Crystal & Symmetry & System & Functional & Remark & Result & measured \\
\hline
hexagonal Gd2O3 & P-3m1 & (0001) surface, 11.5 Å film & LDA & - & total magnetic moment per atom 2.8 μB per atom & - \\
orthorhombic PtSi & Pnma & (100) surface, 16.8 Å film & PBEsol & - & work function φ 5.1 eV & PtSi (Pnma): work function 5.4 eV (approximate mid-value of reported values) \\
C3 Ge1 Si4 & P-43m & neutral antisite Si on the C sublattice (Si(C)), 32-atom supercell, referenced to the pure elements & PET-OMat-S (machine-learned potential) & - & formation energy E_f 0.7 eV & - \\
Ag2 C1 O3 & P21/m & (001)-oriented surface, 5.0 Å slab & PW91 & - & valence band maximum below the vacuum level 5.8 eV & - \\
Al1 Ga3 Lu4 O12 & R3 & - & MACE-MPA-0 (machine-learned potential) & - & Voigt–Reuss–Hill shear modulus 74.27 GPa; isotropic Young's modulus in the Voigt–Reuss–Hill (VRH) scheme 195.8 GPa; highest zone-center phonon frequency of the computed cell 639.3 cm-1; excess enthalpy over a mechanical mixture of R32 LuAlO3 and R32 LuGaO3 -0.879 meV/atom & - \\
Cr1 I1 P1 & R3m & - & LDA & - & total magnetic moment per atom 0.7 μB per atom & - \\
YScInN3 & I4mm & (110) surface, 9.4 Å film & HSE06 & - & calculated bandgap energy 1.8 eV & - \\
GaAl2P2N & Imm2 & (100) surface, 3.6 Å film & PBEsol & - & average nearest-neighbor distance ⟨d_NN⟩ 2.075 Å; height difference between the highest and lowest nuclei in the film 4.115 Å; shortest interatomic distance d_min 1.802 Å & - \\
Ba2 Hf1 S6 Zr1 & P21/c & - & rev-vdW-DF2 & doubtful: it includes the strain energy of another functional's geometry & excess enthalpy over a mechanical mixture of Pnma BaZrS3 and Pnma BaHfS3 -0.577 meV/atom & - \\
Bi & - & (0001) thin film, roughly 8 Å in thickness, outermost Bi sites occupied by In & WC & - & mean density of states in a window of roughly ±0.2 eV centred on E_F 0.544 states/eV per atom & - \\
Cr1 Mo1 Si2 & P21 & (001)-oriented surface, 14.1 Å slab & PET-OMat-S (machine-learned potential) & - & surface energy per unit area 2.1 J/m2 & - \\
Y4Sb2S3 & P-6m2 & - & r2SCAN & doubtful: differences from other cells or methods may come from unequal k-meshes, smearings or other settings & incompressibility 65 GPa & - \\
wurtzite BP & P63mc & (11-20) surface, 9.5 Å film & LDA & - & valence band maximum below the vacuum level 5.7 eV & - \\
Au & Im-3m & - & PBE+rVV10L & doubtful & mean density of states in a window of roughly ±0.2 eV centred on E_F 0.280 states/eV per atom & - \\
Cd1 Mg1 Se2 & P63mc & (10-10)-oriented surface, 3.7 Å slab & HSE06@PBE & - & calculated smallest direct gap 3.059 eV & - \\
WPCl & - & neutral P-on-Cl antisite in a sheet, 36-atom cell & PBEsol & - & separation of the outermost nuclei along the surface normal 3.353 Å; average nearest-neighbor outward relaxation at the defect site -0.046 Å; maximum atomic displacement in the host lattice 0.047 Å & - \\
Ag3 Cs1 S2 & C2/m & (100)-oriented surface, 14.6 Å slab & PBEsol & - & average nearest-neighbor distance ⟨d_NN⟩ 2.609 Å; height difference between the highest and lowest nuclei in the film 14.59 Å; shortest interatomic distance d_min 2.287 Å & - \\
Al3 Ru2 & - & (001) thin film, roughly 14 Å in thickness, outermost Al sites occupied by Ge & PBE & - & mean density of states in a window of roughly ±0.2 eV centred on E_F 0.256 states/eV per atom & - \\
As1 Ca2 H1 & P4/mmm & - & PBE & - & V/N 22 Å3/atom & - \\
Br1 Cl1 Na2 & R-3m & neutral missing Cl atom (V(Cl)), periodic cell with 28 atoms & vdW-DF & - & net magnetic moment of the simulation cell (spin only) 1 μB; maximum spin magnetic moment on a single atom 0.134 μB & - \\
In1 S3 Sc1 & Cm & (010)-oriented surface, 7.6 Å slab & HSE06 & - & valence band maximum below the vacuum level 7.1 eV & - \\
Ag1 Cs2 F6 Rb1 & Fm-3m & neutral missing Ag atom (V(Ag)), periodic cell with 40 atoms & PBE & doubtful: the average over energy may be far from the value at the Fermi level itself, and can even change the other way & mean density of states in a window of roughly ±0.4 eV centred on E_F 0.746 states/eV per atom & - \\
Ga1 Se2 Tl1 & I4/mcm & (100)-oriented surface, 7.8 Å slab & PBEsol & - & valence band maximum below the vacuum level 5.6 eV & - \\
InGaNSb & R3m & (11-20) surface, 7.8 Å film & LDA & - & electron affinity (EA) 4.5 eV & - \\
S4 Sn1 Zr1 & Imma & (110)-oriented surface, 5.1 Å slab & HSE06@PBE & - & electron affinity (EA) 4.7 eV & - \\
Pb1 Si1 Sn2 & P21/m & - & r2SCAN & - & heat of formation 0.2 eV atom⁻¹ & - \\
orthorhombic PtGe & - & (001)-oriented surface, 12.1 Å slab & PBEsol & - & mean density of states in a window of roughly ±0.2 eV centred on E_F 0.338 states/eV per atom & - \\
Cu2 Pt1 & Immm & - & PBEsol & - & mean density of states in a window of roughly ±0.4 eV centred on E_F 0.491 states/eV per atom & - \\
Cr1 Ge2 Te6 W1 & R3 & 2D sheet, number of layers: 1 & PBE+D3(BJ) & doubtful & cleavage energy E_cl 0.6 J/m2 & - \\
Cd1 O7 V2 Zn1 & C2 & - & PBE & - & excess enthalpy over a mechanical mixture of C2/m Zn2V2O7 and C2/m Cd2V2O7 7.046 meV/atom; m_h* (harmonic average over directions) 3.142 m0; highest zone-center phonon frequency of the computed cell 883.9 cm-1 & - \\
ZrSnSe4 & C2/m & sheet, 4 layers & r2SCAN & - & work function φ 6.1 eV & - \\
Pt1 S1 Te1 & P3m1 & - & PBE+D3(BJ) & - & cell length a 3.837 Å; lattice constant c 4.728 Å & - \\